- Ti_Co substitutional defect at the Σ9 (221)/[1-10] symmetric tilt GB in fluorite CoSi2, 0.79 solute atoms per nm²: DFT (PBEsol) (remark: not checked against measurements) segregation energy from the same sort of site in bulk CoSi2 (negative if bound) (most stable site) -2.19 eV